{"compound": "W", "space_group": "Pm-3n", "system": "P trapped at a vacancy, the lowest of the inequivalent W sites, P next to 10 W", "method": "r2SCAN meta-GGA", "shortest P-W interatomic distance [Å]": 2.45, "off-centre distance of phosphorus from the closest ideal tungsten site (vacated) [Å]": 0.50}